When the etch step *TiF2 + *F → TiF3(g) (the Ti is an adatom, and takes F from the terrace) on Ti(0001) with 3.4 F per nm² on its terrace (1.19 nm² cell) is calculated with rev-vdW-DF2//r²SCAN+rVV10 (remark: not checked against measurements; a higher saddle may lie on the way; its electronic state is in doubt; r2SCAN+rVV10's magnetism here may be an artefact; the saddle may be that of another motion), the energy barrier is 0.58 eV and the activation energy of the reverse reaction, measured from an intermediate is 0.43 eV. We ran HSE06-D3(BJ)//r²SCAN+rVV10 with a CCSD(T) cluster correction on the etch step (*N)2(*NH)SiCl + HF(g) → (*N)2(*NH)SiF + HCl(g) (HF replacing Cl) on NH2/NH-terminated β-Si3N4(0001) (6.0 NH2/nm², 6.0 NH/nm²) (in-plane cell area of 1.50 nm²) (remark: r2SCAN+rVV10 missed its lab check on barriers) and found that its intrinsic activation barrier (referenced to the adsorbed reactants) is 1.74 eV, its TS energy relative to isolated reactants is 1.32 eV and its reverse barrier height measured from the adsorbed product state is 2.21 eV. We ran HSE06-D3(BJ)//r²SCAN+rVV10 on the reaction Hacac → acac* + H* (by O-H scission, opening one of the surface's Si-O bonds; Hacac = acetylacetone (enol)) on a-SiO2 with a surface OH coverage of 4.1 per nm² (supercell area of 1.45 nm²) (remark: r2SCAN+rVV10 missed its lab check on barriers; one patch of a glass that a learned potential made; the slab has a lower form) and found that its ΔE‡ (from the adsorbed state) is 1.43 eV and its ETS relative to the separated reactants is 0.25 eV. When the etch step (*Si)SiCl3 + H(g) → *Si• + SiHCl3(g) (H• breaking the last Si-Si back bond; once the site has reacted with 2 Cl2) on Cl-terminated Si0.5Ge0.5(100)-(2×1) surface with one Cl per dimer atom (cell area 1.22 nm²) is calculated with rev-vdW-DF2//r²SCAN+rVV10 (remark: r2SCAN+rVV10 missed its lab check on barriers; includes the strain of a crowded layer; one random arrangement of the alloy; semilocal DFT tends to lower or remove radicals' barriers; the saddle covers only part of the step), the ΔE‡ relative to the adsorbed state is 0.29 eV, the transition state energy with respect to the separated reactants is 0.22 eV and the overall activation barrier including product desorption (maximum energy increase from any state to a subsequent one) is 0.29 eV. We ran optB88-vdW//r²SCAN+rVV10 on the reaction Mo(NMe2)4 → C8H23MoN4* + H* (by C-H scission; Mo(NMe2)4 = tetrakis(dimethylamido)molybdenum) on pristine C54-TiSi2(001) (supercell area of 1.57 nm²) (remark: r2SCAN+rVV10 missed its lab check on barriers; other bonds change too; the slab has a lower form) and found that its ΔE‡ (from the adsorbed state) is 0.75 eV and its ETS relative to the separated reactants is -3.50 eV. When the etch step NF3(g) → F (on 1 Ge) + NF2 (near the surface, with no covalent bond to it) (NF3 breaking its N-F bond) on bare Ge(111), with adatoms and rest atoms (2×2) (cell area 1.66 nm²) is calculated with rev-vdW-DF2//r²SCAN+rVV10 (remark: not checked against measurements; the path was followed in a higher electronic state), the ΔE‡ relative to the adsorbed state is 0.16 eV, the transition state energy with respect to the separated reactants is 0.00 eV, the reverse barrier is 1.69 eV and the overall activation energy, taken as the largest climb from any state to a later one is 0.16 eV. When the reaction GeH3C4H9(g) → GeH2C4H9* + H* (dissociative adsorption) at two bonded surface atoms (bare Si and bare Si) on Si(110) with H termination away from the reaction site (surface supercell of 1.25 nm²) is calculated with r²SCAN+rVV10 (remark: this method missed its lab check on barriers), the transition-state energy relative to the adsorbed state is 0.49 eV, the ETS relative to separated reactants is -0.20 eV and the overall reaction barrier, maximum energy rise from any state to a subsequent state is 0.49 eV. We ran r²SCAN+rVV10 on the reaction O-H* + TiCl4 → O-TiCl3* + HCl (first ligand exchange) on hydroxylated β-Ga2O3(010) with a terminal-OH coverage of 5.8 per nm² and a bridging-OH coverage of 5.8 per nm² (surface supercell of 1.37 nm²) (remark: this method missed its lab check on barriers; other bonds change too) and found that its activation energy from an intermediate is 0.67 eV, its ETS relative to separated reactants is -1.36 eV, its activation energy of the reverse reaction starting from an intermediate is 0.74 eV and its effective energy barrier including the desorption step (largest climb from any state to any later state) is 1.16 eV. When the reaction C3H7ClSi* → C3H7* + ClSi* at a full inhibitor layer of trichloro(propyl)silane (bound by Si(nPr)Cl3 → SiC3H7Cl* + 2 Cl*; 1.3 per nm²) on bare Ru(0001) (1.57 nm² cell) is calculated with rev-vdW-DF2//r²SCAN+rVV10 (remark: r2SCAN+rVV10 missed its lab check on layers' densities and losses; a higher saddle may lie on the way; an unconfirmed saddle), the reaction barrier is 0.72 eV. We ran r²SCAN+rVV10 on the reaction SiH4(g) → SiH3* + H* (dissociative adsorption; SiH3 goes to the As atom and H to the Al atom) at two bonded surface atoms (bare Al and bare As) on clean AlAs(110) (1.36 nm² cell) (remark: this method missed its lab check on barriers) and found that its transition-state energy above the adsorbed reactants is 0.76 eV, its TS energy relative to isolated reactants is 0.31 eV, its reverse barrier is 1.06 eV and its effective barrier (largest climb from any state to a later one along the reaction path) is 0.76 eV. When the reaction HfCl4 → HfCl3* + Cl* (dissociative adsorption) on monolayer h-BN (simulation cell of area 1.35 nm²) is calculated with r²SCAN+rVV10 (remark: this method missed its lab check on barriers; the saddle may be that of another motion), the transition-state energy above the adsorbed reactants is 2.71 eV, the TS energy relative to isolated reactants is 2.30 eV, the reverse barrier is 0.17 eV and the effective barrier (largest climb from any state to a later one along the reaction path) is 2.71 eV. We ran r²SCAN+rVV10 on the reaction CH3* + H* → CH2* + H2(g) (elimination from an adsorbed fragment; the group's H leaves with the other site's H) at an atom of a step's edge and the lower terrace's nearest (C-CH3 and Si-H) on otherwise H-passivated 4H-SiC(0001) surface with bilayer-high steps (surface supercell of 2.62 nm²) (remark: not checked against measurements) and found that its activation energy Ea is 3.44 eV and its activation energy of the reverse reaction starting from the adsorbed products is 1.43 eV. We ran rev-vdW-DF2//r²SCAN+rVV10 on the ligand transfer F* + SiCl4 → Cl* + SiFCl3, which hands Cl to a top Al atom (originally bonded to 3 O and 3 F; already with 1 Cl in place of as many F) on fluorinated α-Al2O3(0001), with 15.3 F per nm² (1.37 nm² cell) (remark: r2SCAN+rVV10 missed its lab check on barriers; a higher saddle may lie on the way; a surface atom is also pulled from its site) and found that its ΔE‡ relative to the adsorbed state is 2.45 eV, its transition state energy with respect to the separated reactants is 2.17 eV, its Ea,rev (from the adsorbed products) is 0.86 eV and its overall activation barrier including product desorption (maximum energy increase from any state to a subsequent one) is 2.45 eV. When the reaction O-H* + RuO4 → O-RuO3(OH)* on Cu2O(100) with a bridging OH density of 5.6 nm⁻², as a model of the native oxide on Cu (supercell area of 1.43 nm²) is calculated with HSE06-D3(BJ)//r²SCAN+rVV10 (remark: r2SCAN+rVV10 missed its lab check on barriers; a lower path may exist; a structure isn't fully relaxed; an electron probably moves on adsorption; its electronic state is in doubt; the path was followed in a higher electronic state), the ΔE‡ (from the adsorbed state) is 0.77 eV. We ran ωB97M-V//r²SCAN+rVV10 on the ligand transfer F* + Si(CH3)4 → CH3* + SiF(CH3)3, which hands CH3 to a top Al atom (originally bonded to 5 F) on amorphous AlF3 (1.39 nm² cell) (remark: r2SCAN+rVV10 missed its lab check on barriers; a lower path may exist; one site of one small amorphous model) and found that its ΔE‡ relative to the adsorbed state is 1.92 eV, its transition state energy with respect to the separated reactants is 1.25 eV and its Ea,rev (from the adsorbed products) is 1.40 eV. When the reaction HfCl4 → HfCl3* + Cl* (dissociative adsorption) on pristine InAs(110) surface (surface supercell of 1.57 nm²) is calculated with RPBE//r²SCAN+rVV10 (remark: r2SCAN+rVV10 missed its lab check on barriers), the transition-state energy relative to the adsorbed state is 0.35 eV, the ETS relative to separated reactants is 0.49 eV, the reverse barrier is -0.02 eV and the overall reaction barrier, maximum energy rise from any state to a subsequent state is 0.50 eV. When the reaction C3H9OSi* + H2 → C3H10OSi + H* at a full inhibitor layer of (dimethylamino)trimethylsilane (bound by SiMe3(NMe2) + H* → SiC3H9* + C2H7N; 3.4 per nm²) on a-TiO2 with a surface OH coverage of 4.1 per nm² (supercell area of 1.46 nm²) is calculated with r²SCAN+rVV10 (remark: this method missed its lab check on layers' densities and losses; one patch of a glass that a learned potential made), the ΔE‡ (from the adsorbed state) is 1.70 eV, the ETS relative to the separated reactants is 1.61 eV, the reaction energy from the separated reactants to the adsorbed products is 1.56 eV, the reaction energy including product desorption, relative to the separated reactants is 2.17 eV and the energy cost of desorbing the volatile by-product is 0.62 eV. We ran r²SCAN+rVV10 on the reaction Mo(NtBu)2(NMe2)2 → Mo(NtBu)(NMe2)2* + NtBu* (Mo(NtBu)2(NMe2)2 = bis(tert-butylimido)bis(dimethylamido)molybdenum) on clean (110) facet of W (supercell area of 1.48 nm²) (remark: this method missed its lab check on barriers; other bonds change too; the saddle covers only part of the step) and found that its ΔE‡ (from the adsorbed state) is 0.39 eV and its ETS relative to the separated reactants is -5.18 eV. We ran rev-vdW-DF2//r²SCAN+rVV10 on the reaction Ru(dmbd)(CO)3 → Ru(CO)3* + dmbd* (Ru(dmbd)(CO)3 = tricarbonyl(2,3-dimethylbutadiene)ruthenium) at a full inhibitor layer of butanal (bound by butanal → C4H7O* + ½ H2; 5.6 per nm²), less one molecule per cell, on pristine TiN(100) (supercell area of 1.78 nm²) (remark: not checked against measurements; from a constrained structure, not a true saddle; its electronic state is in doubt; the inhibitors move aside, over an unknown barrier) and found that its ΔE‡ (from the adsorbed state) is 4.38 eV. We ran r²SCAN+rVV10 on the reaction N (adatom) + Sb (top layer) → N (top layer) + Sb (adatom) (an adatom's exchange into the top layer) on clean GaSb(110) (1.58 nm² cell) (remark: not checked against measurements; other bonds change too) and found that its activation energy Ea is 0.55 eV and its reverse barrier is 0.25 eV. We ran HSE06-D3(BJ)//r²SCAN+rVV10 on the reaction GeH4(g) → GeH3* + H* (dissociative adsorption; GeH3 goes to the Sn atom and H to the Ge atom) at neighbouring atoms of two dimers in one row (bare Ge and bare Sn) on clean germanium (001) surface with a 2×1 reconstruction (surface supercell of 2.56 nm²) (remark: r2SCAN+rVV10 missed its lab check on barriers) and found that its transition-state energy relative to the adsorbed state is 0.84 eV, its ETS relative to separated reactants is 0.34 eV, its reverse barrier is 1.52 eV and its overall reaction barrier, maximum energy rise from any state to a subsequent state is 0.84 eV. We ran HSE06-D3(BJ)//r²SCAN+rVV10 on the reaction AlMe2* → AlMe* + Me* (further dissociation; following AlMe3 → AlMe2* + Me*; the grafted Al is bonded to two O of the surface) on bare amorphous InGaZnO4 (1.16 nm² cell) (remark: not checked against measurements; one patch of a glass that a learned potential made) and found that its activation energy Ea is 0.36 eV and its reverse barrier is 0.88 eV. When the reaction Cl(g) + H* → HCl(g) (abstraction by a radical) at a surface Si atom at a step's edge on hydrogen-covered silicon (001)-2×1 surface containing nonrebonded SB steps (surface supercell of 4.73 nm²) is calculated with RPBE//r²SCAN+rVV10 (remark: r2SCAN+rVV10 missed its lab check on barriers; a barrierless path may exist; an electron probably moves on adsorption; other bonds change too; the surface has already gained unpaired spins), the transition-state energy relative to the adsorbed state is 0.92 eV. When the etch step HBr(g) → Br (on 3 Mo) + H (on 1 O) (HBr splitting its H-Br bond, starting over Mo and O) on Mo(110), with half a layer of O in threefold hollows (2×1) (1.12 nm² cell) is calculated with r²SCAN+rVV10 (remark: not checked against measurements; no saddle was found; the barrier from the intact adsorbed state is unknown), the forward activation energy, relative to the initial state (IS) is 0.00 eV.